First-principles data

Compound & Space group & Theory & Result \\
\hline
RuC$_4$O$_4$ & Ibam, orthorhombic & r2SCAN+rVV10 & ruthenium 4d occupation number per atom 7.1; normalized first moment of the occupied Ru 4d projected density of states about the VBM -3.05 eV; carbon 2p occupation number per atom 2.1; normalized first moment of the occupied C 2p projected density of states about the VBM -6.78 eV; oxygen 2p occupation number per atom 4.4; normalized first moment of the occupied O 2p projected density of states about the VBM -7.17 eV \\
nickel telluride (Ni$_3$Te$_2$) & P2$_1$/m, monoclinic & r2SCAN & nickel 3d occupation number per atom 8.9; mean energy of the filled nickel 3d states measured from the Fermi level -1.89 eV; tellurium 5s occupation number per atom 1.8; mean energy of the filled tellurium 5s states measured from the Fermi level -12.53 eV; tellurium 5p occupation number per atom 4.3; mean energy of the filled tellurium 5p states measured from the Fermi level -4.61 eV \\
ScRuPdAl intermetallic & Pmmm, orthorhombic & r2SCAN & aluminum 3p occupation number per atom 2.2; mean energy of the filled aluminum 3p states measured from the Fermi level -3.44 eV \\
cubic double perovskite Ba$_2$YRuO$_6$ & - & r2SCAN & barium 5p occupation number per atom 5.9; normalized first moment of the occupied Ba 5p projected density of states about the VBM -11.38 eV; yttrium 4d occupation number per atom 1.4; normalized first moment of the occupied Y 4d projected density of states about the VBM -3.21 eV; ruthenium 4d occupation number per atom 5.5; normalized first moment of the occupied Ru 4d projected density of states about the VBM -4.22 eV \\
BaLaAu$_4$ intermetallic & I-4m2, tetragonal & r2SCAN & barium 5p occupation number per atom 6.0; mean energy of the filled barium 5p states measured from the Fermi level -13.68 eV; lanthanum 5d occupation number per atom 2.0; mean energy of the filled lanthanum 5d states measured from the Fermi level -2.71 eV; lanthanum 4f occupation number per atom 0.2; mean energy of the filled lanthanum 4f states measured from the Fermi level -2.36 eV \\
cadmium phosphide (CdP$_2$) & P2$_1$/c, monoclinic & r2SCAN & cadmium 4d occupation number per atom 10; normalized first moment of the occupied Cd 4d projected density of states about the VBM -8.99 eV; phosphorus 3p occupation number per atom 3.8; normalized first moment of the occupied P 3p projected density of states about the VBM -3.95 eV \\
Zr$_8$Pd$_3$In intermetallic & P4/mmm, tetragonal & r2SCAN & zirconium 4d occupation number per atom 3.0; mean energy of the filled zirconium 4d states measured from the Fermi level -1.71 eV; palladium 4d occupation number per atom 9.2; mean energy of the filled palladium 4d states measured from the Fermi level -3.85 eV; indium 5s occupation number per atom 1.1; mean energy of the filled indium 5s states measured from the Fermi level -6.17 eV \\
Sr$_3$LaAl$_3$TaO$_{12}$ & Amm2, orthorhombic & r2SCAN & tantalum 5d occupation number per atom 2.4; mean energy of the filled tantalum 5d states measured from the Fermi level -4.52 eV; oxygen 2p occupation number per atom 5.1; mean energy of the filled oxygen 2p states measured from the Fermi level -2.30 eV \\